formula & symmetry & case & theory & remark & result \\
\hline
CuGePS & R3m & Cu vacancy & HSE & - & transition level above valence band (0/-1) 0.05 eV; transition level below conduction band (0/-1) 0.59 eV \\
zinc-blende ZnSe & F-43m & Hf on Zn's site & HSE & further charges may be stable & zero phonon line (hole capture at charge +1) 1.75 eV; relaxation energy (hole capture at charge +1) 0.32 eV; mean phonon energy (hole capture at charge +1) 25 meV; lower bound on the Huang Rhys factor (hole capture at charge +1) 12.9; classical barrier to nonradiative capture (hole capture at charge +1) 1.57 eV; emission peak if radiative (hole capture at charge +1) 1.43 eV \\